Simulation summary

bond-breaking step SiH<sub>4</sub>* → SiH<sub>3</sub>* + H* on fluorine-precovered molybdenum (110), 7.1 F nm⁻², 1.12 nm² cell
functional: harmonic transition-state theory on optB88-vdW//rev-vdW-DF2
remark: the same calculation in rev-vdW-DF2 missed its lab check on clean surfaces' barriers; the layer rearranges into a higher form than its reference, and a lower one may exist
log10(reaction probability per collision from the gas) at 300 °C, site blocking by the layer ignored: 0.0